With mBJ, we obtain for BiNbO4 (bismuth orthoniobate) (No. 36) a hole effective mass m_h* harmonically averaged over directions of 1.984 m_e.
With DFT (r2SCAN), we obtain for NbW3Al4 (No. 6) a mean W-site bond distance (CN = 12) of 2.809 Å.
Calculations on AgAlGeS4 (No. 82) with PET-OMAD-S (machine-learned potential) yield a single-crystal elastic constant C44 of 27.33 GPa, a ν_VRH of 0.290, an isotropic aggregate V_P of 4.209 km/s, a polycrystalline shear wave velocity of 2.287 km/s and a Debye temperature Θ_D from the average sound velocity of 271.7 K.
Calculations on CdSnAsSb (No. 160) with DFT (LDA) yield a V/N of 30 Å^3/atom.